Simulation summary

Q: What does harmonic transition-state theory on r2SCAN+rVV10//rev-vdW-DF2 give for the surface reaction SiOC(CH3)(CHC(CH3)(O))(ads) → acac(ads) + Si(ads) on Ir(211) (acac: acetylacetonate) (remark: the same calculation in rev-vdW-DF2 missed its lab check on barriers; a much lower path may exist; an earlier saddle may be higher; no saddle, and the path may rise further)?
A: The log10 k_fwd (s⁻¹) at 200 °C is -2.1, the log10 k_fwd (s⁻¹) at 300 °C is 0.6, the log10 k_fwd (s⁻¹) at 400 °C is 2.5 and the 300 °C reverse rate constant per site at unit coverages, log10(k/s⁻¹) is 2.0.

Task: estimate the harmonic transition-state theory on r2SCAN+rVV10//rev-vdW-DF2 result for the reaction Mo(CH2CHCH2)Cp(CO)2* → Mo(CH2CHCH)Cp(CO)2* + H* on Mo(110) precovered with 11.4 H per nm² (1.75 nm² cell) (remark: the same calculation in rev-vdW-DF2 missed its lab check on clean surfaces' barriers; an adsorbed state may be short-lived; may be too fast, as any rise to the separated fragments isn't counted).
Answer: log10 k_fwd (s⁻¹) at 200 °C 9.2, log10 k_fwd (s⁻¹) at 300 °C 9.9 and log10 k_fwd (s⁻¹) at 400 °C 10.4

Q: What does harmonic transition-state theory on optB88-vdW//rev-vdW-DF2 give for SiHCH2CHCH2(a) → SiCH2CHCH2(a) + H(a) on CoSi2(110)-Co/Si (remark: the same calculation in rev-vdW-DF2 missed its lab check on barriers; the surface itself rearranges; the saddle has no imaginary mode on a rigid slab)?
A: The log10 k_fwd (s⁻¹) at 200 °C is 5.3, the log10 k_fwd (s⁻¹) at 300 °C is 7.1 and the log10 k_fwd (s⁻¹) at 400 °C is 8.4.

Task: estimate the harmonic transition-state theory on optB88-vdW//rev-vdW-DF2 result for CHCH2OH* dissociation to CCH2OH* + H* at the (0001) surface of ruthenium (remark: the same calculation in rev-vdW-DF2 missed its lab check on barriers).
Answer: log10 k_fwd (s⁻¹) at 200 °C 12.0, log10 k_fwd (s⁻¹) at 300 °C 12.3, log10 k_fwd (s⁻¹) at 400 °C 12.5 and 300 °C reverse rate constant per site at unit coverages, log10(k/s⁻¹) 7.7

Task: estimate the harmonic transition-state theory on r2SCAN+rVV10//rev-vdW-DF2 result for the reaction SiO* → O* + Si* on Si-terminated NbSi2(10-12) (remark: the same calculation in rev-vdW-DF2 missed its lab check on barriers; the surface itself rearranges).
Answer: log10 k_fwd (s⁻¹) at 200 °C 8.7, log10 k_fwd (s⁻¹) at 300 °C 9.5, log10 k_fwd (s⁻¹) at 400 °C 10.0, 300 °C reverse rate constant per site at unit coverages, log10(k/s⁻¹) 5.8 and log10 of the reactive sticking coefficient at 300 °C 0.0

Task: estimate the harmonic transition-state theory on RPBE//rev-vdW-DF2 result for the step in which adsorbed Sc(C2H5)I2 and adsorbed H react to give adsorbed ScI2 and adsorbed C2H6 on Al/Sc-terminated Al3Sc(111) (remark: the saddle is only one stage's, and another may be higher; DFT didn't follow the whole path).
Answer: log10 of the forward rate constant in site⁻¹ s⁻¹ at 200 °C and unit coverages 5.7, log10 of the forward rate constant in site⁻¹ s⁻¹ at 300 °C and unit coverages 7.0, log10 of the forward rate constant in site⁻¹ s⁻¹ at 400 °C and unit coverages 8.0 and 300 °C reverse rate constant per site at unit coverages, log10(k/s⁻¹) 4.4

Task: estimate the harmonic transition-state theory on optB88-vdW//rev-vdW-DF2 result for TaF* → Ta* + F* on Si-terminated TaSi2(10-12) (remark: the same calculation in rev-vdW-DF2 missed its lab check on barriers).
Answer: log10 k_fwd (s⁻¹) at 200 °C -1.2, log10 k_fwd (s⁻¹) at 300 °C 1.3, log10 k_fwd (s⁻¹) at 400 °C 3.1 and 300 °C reverse rate constant per site at unit coverages, log10(k/s⁻¹) 13.1

Task: estimate the harmonic transition-state theory on optB88-vdW//rev-vdW-DF2 result for the reaction NiCp(NO)* → Ni(cyclo[CCHCHCHCH])(NO)* + H* on Al/Ni-terminated NiAl(110) (remark: the same calculation in rev-vdW-DF2 missed its lab check on barriers).
Answer: log10 k_fwd (s⁻¹) at 200 °C -3.3, log10 k_fwd (s⁻¹) at 300 °C -0.5, log10 k_fwd (s⁻¹) at 400 °C 1.4, 300 °C reverse rate constant per site at unit coverages, log10(k/s⁻¹) 5.1 and log10 of the reactive sticking coefficient at 300 °C 0.0

Q: What does harmonic transition-state theory on optB88-vdW//rev-vdW-DF2 give for CH4* dissociation to CH3* + H* on the (110) face of the γ phase of TiAl, Al-terminated (remark: the same calculation in rev-vdW-DF2 missed its lab check on barriers)?
A: The log10 k_fwd (s⁻¹) at 200 °C is -4.7, the log10 k_fwd (s⁻¹) at 300 °C is -2.2, the log10 k_fwd (s⁻¹) at 400 °C is -0.3 and the log10 of the reactive sticking coefficient at 300 °C is -13.5.

Task: estimate the harmonic transition-state theory on RPBE//rev-vdW-DF2 result for the reaction Me-amd* + H2O* → HMe-amd* + OH* on Cu(111) (HMe-amd: N,N'-dimethylacetamidine, Me-amd: N,N'-dimethylacetamidinate).
Answer: log10 of the forward rate constant in site⁻¹ s⁻¹ at 200 °C and unit coverages 7.0, log10 of the forward rate constant in site⁻¹ s⁻¹ at 300 °C and unit coverages 7.6, log10 of the forward rate constant in site⁻¹ s⁻¹ at 400 °C and unit coverages 8.0 and 300 °C reverse rate constant per site at unit coverages, log10(k/s⁻¹) 9.6

Q: What does harmonic transition-state theory on optB88-vdW//rev-vdW-DF2 give for the reaction Co(CH3CH(CH2)CH3)Cl* + H* → CoCl* + CH3CH(CH3)CH3* on Al/Co-terminated CoAl(110) (remark: the same calculation in rev-vdW-DF2 missed its lab check on barriers; the program warned about an electronic state)?
A: The log10 of the forward rate constant in site⁻¹ s⁻¹ at 200 °C and unit coverages is 4.5, the log10 of the forward rate constant in site⁻¹ s⁻¹ at 300 °C and unit coverages is 6.2, the log10 of the forward rate constant in site⁻¹ s⁻¹ at 400 °C and unit coverages is 7.4 and the 300 °C reverse rate constant per site at unit coverages, log10(k/s⁻¹) is 2.4.

Task: estimate the harmonic transition-state theory on RPBE//rev-vdW-DF2 result for C2H5* dissociation to CH3* + CH2* on β-Mo2N(001) (Mo/N termination).
Answer: log10 k_fwd (s⁻¹) at 200 °C 0.8, log10 k_fwd (s⁻¹) at 300 °C 3.0, log10 k_fwd (s⁻¹) at 400 °C 4.6 and 300 °C reverse rate constant per site at unit coverages, log10(k/s⁻¹) 2.4

Task: estimate the harmonic transition-state theory on r2SCAN+rVV10//rev-vdW-DF2 result for the reaction Rh(C2H5)* → Rh* + C2H5* on Al/Rh-terminated RhAl(110) (remark: the same calculation in rev-vdW-DF2 missed its lab check on barriers).
Answer: log10 k_fwd (s⁻¹) at 200 °C 4.0, log10 k_fwd (s⁻¹) at 300 °C 5.5, log10 k_fwd (s⁻¹) at 400 °C 6.6 and 300 °C reverse rate constant per site at unit coverages, log10(k/s⁻¹) 10.3

Q: What does harmonic transition-state theory on r2SCAN+rVV10//rev-vdW-DF2 give for H scission step AlH3(N(CH3)3)* → AlH2(N(CH3)3)* + H* on the (111) facet of Ni (remark: the same calculation in rev-vdW-DF2 missed its lab check on barriers; it probably has a faster way to split)?
A: The log10 k_fwd (s⁻¹) at 200 °C is 12.9, the log10 k_fwd (s⁻¹) at 300 °C is 12.9, the log10 k_fwd (s⁻¹) at 400 °C is 13.0, the 300 °C reverse rate constant per site at unit coverages, log10(k/s⁻¹) is 11.7 and the log10 of the reactive sticking coefficient at 300 °C is 0.0.

Q: What does harmonic transition-state theory on RPBE//rev-vdW-DF2 give for the reaction RuCl* → Ru* + Cl* on Al-terminated RuAl(100) precovered with 5.6 CH3 per nm² (1.07 nm² cell)?
A: The log10 k_fwd (s⁻¹) at 200 °C is 12.1, the log10 k_fwd (s⁻¹) at 300 °C is 12.2, the log10 k_fwd (s⁻¹) at 400 °C is 12.3 and the 300 °C reverse rate constant per site at unit coverages, log10(k/s⁻¹) is 9.7.

Q: What does harmonic transition-state theory on r2SCAN+rVV10//rev-vdW-DF2 give for the reaction Mo(OH)* + H* → Mo* + H2O* on Si-terminated hexagonal MoSi2(10-11) (remark: the same calculation in rev-vdW-DF2 missed its lab check on barriers; the saddle is only one stage's, and another may be higher; DFT didn't follow the whole path)?
A: The log10 of the forward rate constant in site⁻¹ s⁻¹ at 200 °C and unit coverages is -8.6, the log10 of the forward rate constant in site⁻¹ s⁻¹ at 300 °C and unit coverages is -5.0, the log10 of the forward rate constant in site⁻¹ s⁻¹ at 400 °C and unit coverages is -2.4 and the 300 °C reverse rate constant per site at unit coverages, log10(k/s⁻¹) is 12.1.